Calculated properties

perovskite LaNiO₃ (R3̄c, No. 167), -1.5% biaxial strain in the (0001) plane | SevenNet-0 (machine-learned potential) | energy difference ΔE with respect to the unstrained lattice 3.103 meV atom⁻¹ | average in-plane stress (tensile positive) -2.866 GPa
monoclinic Sr₆AsP₂At₃ (C2/m, No. 12), +1% uniaxial strain along [100] | r2SCAN meta-GGA | energy difference ΔE with respect to the unstrained lattice 0.538 meV atom⁻¹ | stress along the uniaxial loading direction (positive for tension) 0.514 GPa
tetragonal CsMg₄SbAs₂ (P4/mmm, No. 123), -1% biaxial strain in the (100) plane | PET-OMat-S (machine-learned potential) | energy difference ΔE with respect to the unstrained lattice 0.902 meV atom⁻¹ | average in-plane stress (tensile positive) -0.507 GPa
monoclinic Mo₂Cr₂C₃ (C2/m, No. 12), +1.5% uniaxial strain along [010] | SevenNet-l3i5 (machine-learned potential) | energy difference ΔE with respect to the unstrained lattice 1.241 meV atom⁻¹ | stress along the uniaxial loading direction (positive for tension) 2.399 GPa
tetragonal Al₄SnSiTe₂ (I4̄, No. 82), +2% biaxial strain in the (001) plane | r2SCAN meta-GGA | energy difference ΔE with respect to the unstrained lattice 5.598 meV atom⁻¹ | average in-plane stress (tensile positive) 1.554 GPa
triclinic Nb₃VO₁₀ (P1, No. 1), -0.8% biaxial strain in the (001) plane | DFT (PBEsol) | energy difference ΔE with respect to the unstrained lattice 1.146 meV atom⁻¹ | average in-plane stress (tensile positive) -1.733 GPa
Magnéli phase violet tungsten oxide, +1.5% biaxial strain in the (001) plane | r2SCAN meta-GGA (remark: doubtful) | energy difference ΔE with respect to the unstrained lattice 8.987 meV atom⁻¹
rhombohedral Ba₄CaTe₅ (R3̄m, No. 166), +3% biaxial strain in the (0001) plane, other dimensions held | PET-OMat-S (machine-learned potential) | energy difference ΔE with respect to the unstrained lattice 14.71 meV atom⁻¹ | average in-plane stress (tensile positive) 1.756 GPa
tetragonal Co₂PdFe₄ (I4mm, No. 107), +1.6% biaxial strain in the (110) plane | MACE-MPA-0 (machine-learned potential) | energy difference ΔE with respect to the unstrained lattice 6.354 meV atom⁻¹ | average in-plane stress (tensile positive) 4.984 GPa
Hf4TiS5Se5 (P3m1), +2% biaxial strain in the (0001) plane, other dimensions held | PET-MAD-S 1.6+D3(BJ) (machine-learned potential) | energy difference ΔE with respect to the unstrained lattice 8.609 meV atom⁻¹ | average in-plane stress (tensile positive) 2.837 GPa
SrCuInS3 (Cmcm), -0.5% uniaxial strain along [001] | r2SCAN meta-GGA | energy difference ΔE with respect to the unstrained lattice 0.141 meV atom⁻¹ | stress along the uniaxial loading direction (positive for tension) -0.367 GPa
orthorhombic RuCo₂GeSi₂ (Amm2, No. 38), +2% uniaxial strain along [001], other dimensions held | SevenNet-0 (machine-learned potential) | energy difference ΔE with respect to the unstrained lattice 3.851 meV atom⁻¹ | stress along the uniaxial loading direction (positive for tension) 5.060 GPa
orthorhombic AgCuHgGeSe₄ (Ama2, No. 40), +2.4% uniaxial strain along [100] | CHGNet 0.3.0 (machine-learned potential) | energy difference ΔE with respect to the unstrained lattice 0.774 meV atom⁻¹ | stress along the uniaxial loading direction (positive for tension) 0.390 GPa
hexagonal Ti₄AlN₃ (P6₃/mmc, No. 194), +3% biaxial strain in the (10-10) plane, other dimensions held | optPBE-vdW | energy difference ΔE with respect to the unstrained lattice 27.45 meV atom⁻¹ | average in-plane stress (tensile positive) 12.09 GPa
tetragonal Pb₆CdS₇ (I4/mmm, No. 139), +0.5% biaxial strain in the (001) plane | DFT (PBEsol) | energy difference ΔE with respect to the unstrained lattice 0.494 meV atom⁻¹ | average in-plane stress (tensile positive) 0.724 GPa
orthorhombic Ge₅Si₄C (Imm2, No. 44), +3% biaxial strain in the (001) plane, other dimensions held | MACE-MPA-0 (machine-learned potential) | energy difference ΔE with respect to the unstrained lattice 17.16 meV atom⁻¹ | average in-plane stress (tensile positive) 4.328 GPa
trigonal InGa₅P₂Sb₄ (P3m1, No. 156), +0.75% biaxial strain in the (0001) plane | r2SCAN meta-GGA | energy difference ΔE with respect to the unstrained lattice 1.122 meV atom⁻¹ | average in-plane stress (tensile positive) 0.960 GPa
antiperovskite Ti₃InN, -2.4% uniaxial strain along [001] | MS-PBEl | energy difference ΔE with respect to the unstrained lattice -1.989 meV atom⁻¹ | stress along the uniaxial loading direction (positive for tension) -0.135 GPa
tetragonal Co₃Pd₅ (P4/mmm, No. 123), -3% biaxial strain in the (001) plane | PET-OMat-S (machine-learned potential) | energy difference ΔE with respect to the unstrained lattice 18.23 meV atom⁻¹ | average in-plane stress (tensile positive) -7.512 GPa
triclinic C₅H₅NTe₃ (P1̄, No. 2), +2.4% biaxial strain in the (001) plane, other dimensions held | rVV10 (remark: doubtful: the cell isn't fully relaxed) | energy difference ΔE with respect to the unstrained lattice 1.409 meV atom⁻¹ | average in-plane stress (tensile positive) 0.357 GPa
orthorhombic Nb₂WCo₄Ag (Pmmm, No. 47), +3% uniaxial strain along [100] | PET-OMat-S (machine-learned potential) | energy difference ΔE with respect to the unstrained lattice 4.065 meV atom⁻¹ | stress along the uniaxial loading direction (positive for tension) 3.128 GPa
triclinic C₄H₈N₂O₂Se (P1̄, No. 2), -3% uniaxial strain along [010] | HSE06+D3 (remark: doubtful: the differences between the cells may be largely numerical noise or rounding) | energy difference ΔE with respect to the unstrained lattice 0.321 meV atom⁻¹
tetragonal BaFe₂Se₄ (I4/m, No. 87), +1.5% biaxial strain in the (001) plane | DFT-LDA (remark: not the ground state; doubtful) | energy difference ΔE with respect to the unstrained lattice 3.665 meV atom⁻¹ | average in-plane stress (tensile positive) 1.467 GPa
orthorhombic BiN₂F₅ (Immm, No. 71), +3% biaxial strain in the (100) plane, other dimensions held | r2SCAN+D3(BJ) | energy difference ΔE with respect to the unstrained lattice -0.686 meV atom⁻¹ | average in-plane stress (tensile positive) 0.521 GPa
rhombohedral Fe₂Sb₃ (R3̄c, No. 167), +0.75% biaxial strain in the (0001) plane | DFT (PBEsol) | energy difference ΔE with respect to the unstrained lattice 0.985 meV atom⁻¹ | average in-plane stress (tensile positive) 1.149 GPa
rock-salt RbF (Fm-3m), +1% uniaxial strain along [001] | vdW-DF-C09 | energy difference ΔE with respect to the unstrained lattice 0.417 meV atom⁻¹ | stress along the uniaxial loading direction (positive for tension) 0.618 GPa
tetragonal Ti₃Cu₄ (I4/mmm, No. 139), +2.4% biaxial strain in the (001) plane | EAM (force field) | energy difference ΔE with respect to the unstrained lattice 3.573 meV atom⁻¹ | average in-plane stress (tensile positive) 1.713 GPa
orthorhombic SrSc₂S₃O (Cmc2₁, No. 36), +0.75% biaxial strain in the (001) plane | PET-OMat-S+D3(BJ) (machine-learned potential) | energy difference ΔE with respect to the unstrained lattice 0.876 meV atom⁻¹ | average in-plane stress (tensile positive) 0.959 GPa
monoclinic HfTiS₃Se (Cm, No. 8), +3.6% shear strain between [001] and [010] | r2SCAN+D3(BJ) | energy difference ΔE with respect to the unstrained lattice 4.945 meV atom⁻¹ | shear stress 2.071 GPa
monoclinic ZrTi₆C₂N₅ (Cm, No. 8), -3% uniaxial strain along [010], other dimensions held | PET-OMat-S (machine-learned potential) | energy difference ΔE with respect to the unstrained lattice 16.76 meV atom⁻¹ | stress along the uniaxial loading direction (positive for tension) -18.66 GPa
cubic Mg₆Si₂NF (Fm3̄m, No. 225), +0.8% biaxial strain in the (111) plane | BLYP | energy difference ΔE with respect to the unstrained lattice 0.771 meV atom⁻¹ | average in-plane stress (tensile positive) 0.933 GPa
orthorhombic NaB₆C (Amm2, No. 38), +3% biaxial strain in the (001) plane | r2SCAN meta-GGA | energy difference ΔE with respect to the unstrained lattice 19.82 meV atom⁻¹ | average in-plane stress (tensile positive) 12.59 GPa